First-principles data

crystal & space group & case & method & remark & result \\
\hline
bare NiAl(110) & - & N atom (in a molecule with no bond to the surface; bonded to 2 C and Ta; N-C 1.45 Å, N-Ta 1.97 Å) of intact adsorbed Ta(NMe2)5, coverage 1.08 per nm² & r²SCAN ΔSCF on r²SCAN+rVV10 geometries & not checked against measurements & initial-state part of the N 1s shift (relative to N bonded to 2 C and Ta in gaseous Ta(NMe2)5, 1.45, 1.45 and 1.98 Å from its heavy neighbours, after adding the adsorbate-free surface's work function) 0.80 eV \\
cadmoselite (cadmium selenide) & - & lead-on-cadmium substitution (Pb$_\text{Cd}$) & HSE & - & 0–0 transition energy for electron capture starting from charge state +1 0.91 eV; Franck–Condon relaxation energy on electron trapping by the +1 charge state 0.36 eV; ⟨ħω⟩ (e⁻ capture, initial q = +1) 21 meV; lower limit of the Huang-Rhys parameter for electron capture at q = +1 17.0; classical electron capture barrier for charge state +1 0.21 eV; photoluminescence peak energy for radiative recombination of a conduction-band electron with the defect in charge state +1 0.55 eV \\
initially bare Al(100), then modified (added O: 6.3 per nm²) & - & recoil ejection of O from the surface, kick along the outward normal to the O atom, which has 3 O-Al bonds to the surface and is outermost, 1.27 nm² cell at 0 K & r²SCAN molecular dynamics & not checked against measurements & estimated outward kinetic energy of the ejected O atom after a recoil of 11.14 eV 0.91 eV; estimated outward kinetic energy of the ejected O atom after a recoil of 12.58 eV 2.73 eV \\
monolayer GaSe-type InS on a polar monolayer of α-In2Se3-type In2S3 & - & 1×1 on 1×1 cells, the polar layer strained to fit, the polar layer's dipole towards GaSe-type InS, which lies on its fourfold side & optB86b-vdW & not checked against measurements & calculated electronic band gap 0.8 eV \\
wurtzite AlN with Hf on 6.25% of the cation sites and compensating vacancies on 2.08% of the cation sites & - & (0001) film at -3% biaxial strain, one quasi-random Al44Hf3N48 cell, uniform polarization reversal through the layered hexagonal structure & r²SCAN+rVV10 & - & mean anion displacement between the two polarization states, relative to the cations 1.262 angstrom; effective charge per anion over the polarisation reversal path -2.89 e \\
reaction Al(Me-amd)Cl* → AlCl* + Me-amd* on Al/Cu-terminated θ-CuAl2(101) & - & Me-amd: N,N'-dimethylacetamidinate & harmonic transition-state theory on RPBE//rev-vdW-DF2 & the surface itself rearranges; DFT didn't follow the whole path & log10 k$_{f}$(200 °C) in s⁻¹ 5.7; log10 k$_{f}$(300 °C) in s⁻¹ 6.6; log10 k$_{f}$(400 °C) in s⁻¹ 7.3; common logarithm of the rate constant of the back reaction in s⁻¹ per site, at 300 °C and unit coverages 8.5 \\
Al vacancy near the interface of SiO$_{2}$ on the polar faces of Al$_{0.25}$Ga$_{0.75}$N & - & 3.1 Å into the Al0.25Ga0.75N from interface 1, the metal face, (0001), of Al0.25Ga0.75N against SiO2, at a site bonded to 4 N & HSE & one site in one model; the defect moves or rebonds away from this site & net spin magnetic moment in charge state +2 1 μB; d(N–N), shortest across the vacancy in the +2 charge state 1.21 angstrom; Hirshfeld spin on the main spin-bearing atom, N, q = +2 0.57 μB \\
wurtzite Al$_{0.67}$Sc$_{0.33}$N(0001) capacitor with short-circuited Mo(110) electrodes & - & 8 cation planes thick, ordered alloy with zigzag chains of the rarer cation, bcc Mo strained to fit the film, single domain, with Mg in place of all the outermost cations at its top interface, polarized toward the top interface & RPBE on r²SCAN+rVV10 geometries & not checked against measurements; an interface reacted & E$_{⊥}$ in the film (normal to the film plane, negative if opposing P) 1.2 MV/cm \\
interstitial H near the interface of Al2O3 on In-terminated InAs(001) & - & 0.1 Å into the amorphous Al2O3 from interface 2, the lower cation-terminated (001) face of InAs against Al2O3, bonded to 1 O at charge +1, bonded to 1 O at charge -1 & TASK & one site in one model; one charge is only metastable; includes a wider rearrangement of the stack; the H stays a proton, with its electrons on the stack's own atoms; a charge may be bound only by the small cell; an unsure charge correction; the same calculation in HSE06 missed its lab check & E(+1/0) − E$_{V}$, with E$_{V}$ of InAs 0.82 eV; E(0/-1) − E$_{V}$, with E$_{V}$ of InAs 0.74 eV \\
additional Ge atom in phosphosilicate glass (PSG) containing one P atom for every eight Si atoms & - & charge +3, Fermi level at mid-gap, mean over cells' lowest sites & PBEsol on r²SCAN geometries & not checked against measurements; the glass is a bond-switching model & dissolution energy relative to bulk Ge 6.78 eV; solution energy relative to a free Ge atom 2.63 eV \\
reaction AlH3(N(CH3)3)* → AlH2(N(CH3)3)* + H* on Al/Ir-terminated IrAl(110) precovered with 9.8 F per nm² & - & 1.02 nm² cell & optB88-vdW//rev-vdW-DF2 & the same calculation in rev-vdW-DF2 missed its lab check on clean surfaces' barriers; the layer has a lower arrangement that the search missed; the surface itself rearranges; counts from the reactant's rearranged layer; the top may be too high, as its layer is in a higher form than the reactant's; the search may have missed a lower arrangement of the layer; may include a further rebuilding of the surface; the clean surface's value is doubtful & TS energy shift, covered minus clean surface, gas-referenced -1.18 eV \\
wurtzite-phase Ga$_{0.67}$Sc$_{0.33}$N (0001) layer between two grounded Ir-terminated IrAl (001) contacts & - & 8 cation planes thick, ordered alloy with zigzag chains of the rarer cation, CsCl-type IrAl strained to fit the film, abrupt single-domain model, at the interface that the polarization points away from & r²SCAN+rVV10 & not checked against measurements & interlayer spacing between the last cation layer of the film and the first electrode layer 2.53 angstrom; buckling Δz of the first electrode plane 0.17 angstrom; net Bader charge on the half of the electrode adjacent to the interface 1.78 e/nm²; mean N Bader charge (outermost N sites of the film) -1.47 e; largest outward offset of the film's N from its terminal cation layer 0.81 angstrom \\
the aqueous cleavage of the Sn-O bond of Sn(OH)3-OSn(OH)3 (a cluster model of SnO2) by H2O2 (keeping its O-O bond) & - & 3 further explicit waters, etchant at 1 mol/L, a path on which the metal first binds the new group & r²SCAN-D4/SMD//B3LYP-D4 & this method missed its lab check; includes the metal's uptake of water; the metal may hold too few waters; forms with a further bridge, which can be much lower, were left out & G$_{rel}$ of intermediate 2 after coordination of a new non-water ligand to the metal and before bond cleavage (25 °C, reference: separated reactants) -97.4 kJ mol⁻¹; ΔG‡ for Sn-O bond cleavage via TS3 measured from the separated reactants at 25 °C -57.7 kJ mol⁻¹; ΔG of the product complex vs. separated reactants (25 °C) -68.6 kJ mol⁻¹ \\
SiC & P63mc & O on C's site at the triple Shockley stacking fault (5,3) on (0001), 4H polytype, Zhdanov numbers counted towards the Si face, charge 0 & HSE06 on r²SCAN geometries (VASP) & not checked against measurements; a lower structure may be missing & ΔE$_{seg}$ = E(site nearest fault plane) − E(bulk cubic site) -0.015 eV; E$_{seg}$ at the lowest-energy site near the fault (referenced to the cubic site in the bulk, negative means bound) -0.298 eV \\
F/a-Al$_{2}$O$_{3}$ at 7.2 F atoms nm⁻² & - & Cl atom (bonded to Ta; Cl-Ta 2.33 Å) of intact adsorbed TaCl5, coverage 0.90 per nm² & HSE06 ΔSCF on r²SCAN+rVV10 geometries & not checked against measurements; one small patch, and a learned potential made the glass; the surface is metastable, as it has a lower form; a bond of the surface opens & Cl 2p3/2 BE shift from the 5-atom average of Cl bonded to Ta in gas-phase TaCl$_{5}$ -1.20 eV \\
zircon-type hafnium silicate & - & defect pair of an yttrium-on-hafnium substitution and an yttrium-on-hafnium substitution (Y$_\text{Hf}$–Y$_\text{Hf}$), charge 0, spin 1, about C2h symmetry, nucleus: Y with 8 O at 2.13 to 2.45 Å, part of the defect, 2.35 Å from the atom with the most spin, mean of 2 alike & HSE & - & spin density integrated over the atom's Voronoi cell -0.010 electrons; N$_{s}$↑ − N$_{s}$↓ in the atom's PAW sphere -0.001 electrons; atomic p spin population ρ$_{p}$ (PAW sphere) -0.007 electrons; integrated d spin density inside the atomic PAW sphere -0.012 electrons; f-electron spin density integrated over the atomic PAW sphere -0.001 electrons \\
single adsorbed cobalt atom on (0001)-oriented titanium strained 3% in biaxial tension & - & - & GGA-PBEsol & not checked against measurements; the adatom is metastable, as it's lower once it enters or rearranges the surface; functionals disagree on its spin & lowest hopping diffusion barrier 0.291 eV \\
single Mn adatom on bare CoSi2(111), ending in a Si-Co-Si trilayer & - & - & transition-state theory on rev-vdW-DF2 with r²SCAN+rVV10's prefactor & the same calculation in r2SCAN+rVV10 missed its lab check on barriers & jump rate per path along the easiest diffusion direction at 25 °C 2.6e-09 s⁻¹; jump rate per path along the easiest diffusion direction at 100 °C 5.4e-05 s⁻¹; jump rate per path along the easiest diffusion direction at 250 °C 4.5 s⁻¹; jump rate per path along the easiest diffusion direction at 400 °C 2400 s⁻¹ \\
amorphous InGaZnO$_{4}$ slab bearing 6.9 OH per square nanometer of surface & - & band of the bend of OH bonded to Ga (one mode per cell) at the reacting site before the step O-SiH2(NHtBu)* + H2O → O-SiH2(OH)* + tBuNH2 (earlier: SiH2(NHtBu)2 binds at O-H and loses NHtBu as tBuNH2), 1.2 nm² cell & r²SCAN+rVV10 & not checked against measurements; one small patch, and a learned potential made the glass & absolute IR intensity A per cell (E-field perpendicular to the surface) 2.3 km/mol \\
planar-constrained hexagonal h-Al$_{0.67}$Sc$_{0.33}$N with 8.33% of the cations replaced by Mg and 8.33% by Si & - & stress-free, one quasi-random Al24Sc16Si4Mg4N48 cell & GGA-PBEsol & not checked against measurements & a-axis length 3.445 angstrom; lattice constant c 4.266 angstrom \\
indium phosphide (InP) & F-43m & periodically ordered alloy containing 1 Te_P per 8 P lattice sites, neutral In8P7Te cell of symmetry F-43m, in tension along [111], other stresses relaxed & RPBE & - & Cauchy stress at 1% tensile strain 0.53 GPa; Cauchy stress at 2.5% tensile strain 1.48 GPa; Cauchy stress at 5% tensile strain 3.06 GPa; Cauchy stress at 7.5% tensile strain 4.61 GPa; Cauchy stress at 10% tensile strain 5.92 GPa; Cauchy stress at 12.5% tensile strain 6.89 GPa \\
(0001)-cut slab of B4 (wurtzite, P63mc) GaN with 6 cationic layers and vacuum on both sides & - & 2×2 cell, with 2 × (F⁻ added on the positive face and H⁺ added on the negative face) per 35 Å² cell & r²SCAN+rVV10 & not checked against measurements & mean bond distance from N to its 3 nearest-neighbor cations at the surface the polarization points away from 1.86 angstrom; ⟨q$_{Bader}$⟩ of N bound to 3 cations at the P− face -1.56 e; mean metal–NH distance for NH bonded to 3 metal atoms at the negative polar face 1.95 angstrom; average Bader charge of NH coordinated to 3 cations on the negatively polarized surface -1.08 e \\
MgAl2O4 spinel & Fd-3m & Au on Mg's site & r²SCAN & this charge state isn't settled & nearest-neighbor Au-O distance (charge state +1) 1.93 angstrom; gold displacement from the lattice site in the +1 charge state 0.45 angstrom \\
the gas-phase dissociation SnCl2(NMe3) → SnCl(NMe3) + Cl & - & - & CCSD(T)//ωB97X-D3(BJ) & not checked against measurements & BDE at 0 K 4.16 eV \\